First-principles data

intermetallic PdPt₂In₃ (P3̄m1, no. 164) was studied in RPA@r2SCAN, where its energy relative to the composition-weighted average of PdIn and PtIn in their Pm3̄m forms equals -12.72 meV per atom.